formula & symmetry & case & functional & remark & electron effective mass [m_e] \\
\hline
monoclinic In$_2$N$_7$Sc$_5$ & C2/m & - & r2SCAN & - & 0.42 \\
tetragonal MgO$_2$Pb & P4mm & - & vdW-DF-cx & doubtful: it relaxed to a cell whose proportions differ from the given one's by over 8% & 0.52 \\
Ruddlesden–Popper Ba$_3$O$_7$Sn$_2$ & - & - & LDA & - & 0.36 \\
rhombohedral BiLi$_4$Nb$_2$O$_{12}$Ta & R3 & -3% uniaxial strain along [0001] & PBEsol & - & 2.35 \\
CsAuBr2Cl & Cm & - & PBEsol & doubtful: the gap is so narrow that the bands may be inverted & 0.11 \\
rhombohedral Li$_2$NbO$_6$Ta & R$\bar{3}$ & at 7.5 GPa & PBE & - & 0.65 \\
tetragonal Cl$_3$I$_3$Na$_2$Pb$_2$ & P$\bar{4}$m2 & - & PBEsol+D3(BJ) & doubtful & 0.33 \\
monoclinic CCl$_2$P$_2$Sr$_2$ & C2/m & -1% biaxial strain in the (001) plane & GLLB-SC & doubtful & 3.55 \\
Sn4S5Se3 & Cm & Cm order with 33% unlike pairs & LDA & doubtful & 0.29 \\
SnSi5C6 & R3 & +1.6% biaxial strain in the (0001) plane, other dimensions held & PBE+D3(BJ) & doubtful & 0.33 \\
rhombohedral Ga$_2$N$_5$Sc$_3$ & R$\bar{3}$m & on the lattice of Sc3In2N5 & WC & - & 0.48 \\
pyrochlore Lu$_2$O$_7$Zr$_2$ & Fd$\bar{3}$m & - & PBEsol & - & 0.55 \\
orthorhombic BaHfO$_6$SnSr & Pmmm & +1.6% uniaxial strain along [010] & LDA & - & 0.34 \\
orthorhombic CsOSY & Pmm2 & - & PBE & - & 0.45 \\
AgTlTe & Pnma & +0.8% biaxial strain in the (001) plane & PBE & doubtful & 0.18 \\
MnAl2Te4 & Fmm2 & -2.4% biaxial strain in the (001) plane, other dimensions held & PBEsol & doubtful: the gap is so narrow that the bands may be inverted & 0.65 \\
h-BN & P6$_3$/mmc & at 2 GPa & GFN1-xTB (tight binding) & - & 0.57 \\
tetragonal GeO$_2$Sn & P4mm & - & rVV10 & - & 0.31 \\
rhombohedral Na$_2$NbO$_6$Ta & R3 & +2% biaxial strain in the (0001) plane & PBE & doubtful & 3.03 \\
Zr3TiO8 & P4/mmm & - & LDA & doubtful & 1.33 \\
In2GaAlS6 & Cm & - & PBEsol & - & 0.45 \\
trigonal Ga$_5$InN$_6$ & P3m1 & - & PBE & - & 0.12 \\
cubic CaO$_3$Ti & Pm$\bar{3}$m & - & r2SCAN & - & 0.60 \\
tetragonal CsI$_3$Pb & I4/mcm & +3.6% uniaxial strain along [100], other dimensions held & PBE+D3 & - & 0.18 \\
monoclinic GeO$_4$Si & Cc & -1% biaxial strain in the (100) plane & r2SCAN & - & 0.51 \\
cubic BeTe & F$\bar{4}$3m & - & r2SCAN & - & 0.36 \\
InAlO3 & P63/mmc & at 3 GPa & PBE+D3 & - & 0.27 \\
orthorhombic Al$_3$La$_2$O$_9$Y & Cmmm & - & optB88-vdW & - & 0.53 \\
HfSSe & - & sheet, +3.2% uniaxial strain along a shortest lattice vector & r2SCAN & doubtful & 0.40 \\
trigonal HfSSe$_7$Zr$_3$ & P3m1 & - & GLLB-SC & - & 0.51 \\
Rb2PtSi2 & P-3m1 & - & r2SCAN & doubtful: the gap is so narrow that the bands may be inverted & 0.19 \\
orthorhombic Ba$_2$O$_9$SrTi$_3$ & Pmm2 & - & r2SCAN & - & 0.65 \\